DFT results

Formula; Space group; System; Functional; Remark; Result; experimental value
tetragonal Ga5VTi4; P4/mmm, No. 123; -; HSE06; -; density of electronic states g(E) within roughly 0.2 eV on either side of the Fermi level 0.473 states/eV per atom; -
orthorhombic ordered CoGa0.25Al0.75; Pmmm, No. 47; -; BEEF-vdW; -; density of electronic states g(E) within roughly 0.4 eV on either side of the Fermi level 0.520 states/eV per atom; -
tetragonal YCa4Se5; I4/mmm, No. 139; (001) surface plane, 14.6 Å film; r2SCAN; -; E_surf 0.44 J/m^2; -
monoclinic Mo2Ti2NbS10; Cm, No. 8; neutral S-site vacancy (site 4 of 10), 30-atom cell, from the pure elements; vdW-DF-cx; doubtful: it includes the strain energy of another functional's geometry; E_form 2.73 eV; -
triclinic Ga7NP2As4; P1, No. 1; Se substitutional on As (site 4 of 4), 1 in 8; r2SCAN; -; "computed largest gap near EF 0.363 eV; computed E_gap (HOMO-LUMO) 0.000 eV"; -
TiTaSn4; I4/mcm; neutral Ta vacancy, 24-atom cell; LDA; -; density of electronic states g(E) within roughly 0.4 eV on either side of the Fermi level 0.694 states/eV per atom; -
tetragonal NiCaCN; P4/nmm, No. 129; (100) surface plane, 10.3 Å film; HSE06; doubtful: it includes the strain energy of another functional's geometry; E_surf 1.36 J/m^2; -
hexagonal Al2Sc; P63/mmc, No. 194; (10-10) surface plane, 13.8 Å film; PBEsol; -; computed band gap 0.00 eV; bulk Al2Sc (C15 (Cu2Mg type), Fd-3m): band gap 0 eV (a metal, no gap)